interstitial H at the Σ3 (111)[1-10] symmetric tilt grain boundary in NiAl with the CsCl structure, 1 solute atom per 0.57 nm² by PBEsol (remark: not checked against measurements) => segregation energy from an interstitial site in bulk NiAl (negative if bound) (most stable site) -0.61 eV